AuW3 (Fm-3m) / MACE-MPA-0 (machine-learned potential) (remark: doubtful: the cell and its end members may not have kept one structure) / ΔH_mix from the Im-3m end members W and Au: 543.0 meV/atom
AuW (Pm-3m) / MACE-MPA-0 (machine-learned potential) / ΔH_mix from the Im-3m end members W and Au: 778.6 meV/atom